Computed values

Calculations on neutral V(Y) in Mg3Y3PdAuCu (P3) (27-atom cell) with r2SCAN+SOC (remark: doubtful: the average over energy may be far from the value at the Fermi level itself, and can even change the other way) yield an average DOS within approximately ±0.4 eV of the Fermi level of 0.697 states/eV per atom.
Calculations on Bi(Ta) (site 1 of 4) in Ta5Nb2MoC8 (C2/m) (1 in 10) with r2SCAN+D3(BJ) yield an average DOS within approximately ±0.4 eV of the Fermi level of 0.333 states/eV per atom.
With PBEsol, we obtain for Cd(In) in Pd2InGa (P63/mmc) (1 in 8) an average DOS within approximately ±0.4 eV of the Fermi level of 0.321 states/eV per atom.
Calculations on hexagonal nickel selenide with r2SCAN yield an average DOS within approximately ±0.4 eV of the Fermi level of 0.667 states/eV per atom.